Computed values

Q: What does PBEsol give for a neutral bromine monovacancy in trigonal cesium scandium cadmium bromide CsScCdBr₆ (P312, #149) (27-atom cell, from the pure elements)?
A: The formation energy is 3.1 eV.

Q: What does BEEF-vdW give for tetragonal intermetallic FeCoRu₂Ga₄ (I4mm, #107)?
A: The net magnetic moment is 0.2 μB/atom.